compound  space group  method  volume per atom [A^3/atom]
Be₄CuZn  F4̄3m, #216  DFT (PBE)  9.4